* W-Cr compound WCr₅ (space group Cmmm): DFT-PBEsol (remark: doubtful: it relaxed to a cell whose proportions differ from the given one's by over 8%) magnetic moment 0.03 μB/atom
* FePd (space group Fddd): hybrid DFT (HSE06) (remark: doubtful: this method may have relaxed the cell to another structure than the given one) magnetic moment 1.83 μB/atom; vs experiment: FePd (disordered fcc, Fm-3m): saturation moment per atom 1.5 μB (298 K, atomically disordered)
* V-Zn compound VZn₃ (space group P6₃/mmc): SCAN+rVV10 magnetic moment 0.31 μB/atom
* MoMn2Al (space group Fm-3m), -3% biaxial strain in the (001) plane: DFT-PBEsol magnetic moment 0.24 μB/atom
* NaPVO₄ (space group I4̄): DFT (r2SCAN) magnetic moment 0.43 μB/atom
* LiRhF6 (space group R-3): BLYP magnetic moment 0.25 μB/atom
* manganese mercury selenide (MnHgSe₂) (space group R3̄m): DFT (LDA) magnetic moment 0.68 μB/atom
* Cr-Fe compound Cr₂Fe (space group Cmcm): DFT (LDA) magnetic moment 0.48 μB/atom
* LaBiRuAlO₆ (space group R3): rMGGAC magnetic moment 0.10 μB/atom
* Mn-Co-Al compound MnCo₃Al₂ (space group P4/mmm): DFT (r2SCAN) magnetic moment 0.78 μB/atom
* iron boride (FeB) (space group Cmcm): hybrid DFT (HSE06) magnetic moment 1.31 μB/atom; vs experiment: FeB (FeB type, Pnma): saturation moment per atom 0.56 μB (bulk magnetic measurements)
* Pd-Ni-Al compound PdNi₂Al (space group P4/mmm), -1.5% uniaxial strain along [001]: rSCAN magnetic moment 0.20 μB/atom
* Na2VI3F (space group Immm): HSEsol magnetic moment 0.43 μB/atom
* Mg5VO6 (space group C2/m): r²SCAN+rVV10 magnetic moment 0.25 μB/atom
* Fe6InPb5 (space group Imm2): HISS magnetic moment 1.44 μB/atom
* FeCo4 (space group R-3m), on the lattice of IrCo4: hybrid DFT (HSE06) magnetic moment 2.24 μB/atom; vs experiment: unstrained Fe0.2Co0.8 (alloy): saturation moment per atom 1.95 μB